First-principles data

Formula & Space group & System & Theory & Remark & Volume [Å³/atom] \\
\hline
TiAl₂SrO₆ & #123 & - & PBEsol & - & 10 \\
GaSc₂N₃ & #139 & ε_[001] = -1.2%, uniaxial & PBEsol & - & 11 \\
Co₂Fe & #187 & P = 12 GPa & PBEsol & doubtful & 10 \\
Zr₂TaC₃ & #187 & - & PBE & - & 15 \\
Mg₂PCl & #156 & - & PET-MAD-S 1.6 (machine-learned potential) & - & 21 \\
Sn₃GeO₈ & #3 & - & rSCAN & - & 11 \\
ZrTiVN & P-6m2 & -3% biaxial strain in the (0001) plane & vdW-DF2 & - & 15 \\
HfZr3Se8 & C222 & - & r2SCAN & - & 27 \\